When a Mg_Zn[0] center (site 1 of 2) in MgZn₂Te₃ (space group #36) (24-atom cell) is calculated with DFT-HSE06, the calculated widest gap near the Fermi level is 2.511 eV and the calculated gap between filled and empty levels is 2.511 eV. When a H_O center in Rb₃WO₃F₃ (space group #146) (1 in 9) is calculated with DFT-HSE06, the calculated widest gap near the Fermi level is 3.638 eV, the calculated gap between filled and empty levels is 2.519 eV and the net spin moment of the cell is 1 μB. We ran HSE06+D3 on a Sb_P center in MgP₂H₁₀O₁₀ (space group #2) (1 in 4) and found that its calculated widest gap near the Fermi level is 5.521 eV and its calculated gap between filled and empty levels is 5.521 eV. We ran DFT-HSE06 on a Sn_Al center in Na₂Al₂SSe₃ (space group #5) (1 in 8) and found that its calculated widest gap near the Fermi level is 1.454 eV, its calculated gap between filled and empty levels is 0.640 eV, its net spin moment of the cell is 1 μB and its largest spin moment on one atom is 0.183 μB. We ran DFT-HSE06 on a Teᵢ[0] center in Cd₅HgSeTe₅ (space group #156) (36-atom cell) and found that its calculated widest gap near the Fermi level is 1.050 eV and its calculated gap between filled and empty levels is 1.050 eV. When In₇GaP₄As₄ (space group #25) is calculated with r²SCAN+D3(BJ)-ATM, the calculated widest gap near the Fermi level is 0.648 eV and the calculated gap between filled and empty levels is 0.648 eV. We ran DD-RSH-CAM on a P_Sb center in InAl₃As₂Sb₂ (space group #115) (1 in 8) and found that its calculated widest gap near the Fermi level is 1.496 eV and its calculated gap between filled and empty levels is 1.496 eV. In experiments on SnO2 (P42/mnm), the band gap is 3.5 eV (n-type electrode). We ran DFT-HSE06 on pyrite-type SnO₂ (space group #205) and found that its calculated widest gap near the Fermi level is 2.658 eV and its calculated gap between filled and empty levels is 2.658 eV. Experimentally, GeSe2 (amorphous) has an optical gap of 2.2 eV (optical absorption). When GeSe₂ (space group #122) is calculated with sX-LDA, the calculated widest gap near the Fermi level is 2.220 eV and the calculated gap between filled and empty levels is 2.220 eV. When a neutral F vacancy (site 1 of 2) in Cs2NaVF6 (space group R-3m) (40-atom cell) is calculated with DFT-HSE06 (remark: doubtful), the calculated widest gap near the Fermi level is 2.550 eV. We ran DFT-r2SCAN on Ge substituting for Ga (site 3 of 3) in Ga3AlP2Sb2 (space group Pm) (1 in 12) and found that its calculated widest gap near the Fermi level is 0.239 eV and its calculated gap between filled and empty levels is 0.000 eV. We ran PBE0-1/3 on a V_La[0] center in LaSeCl (space group #62) (24-atom cell) (remark: doubtful) and found that its calculated widest gap near the Fermi level is 1.954 eV.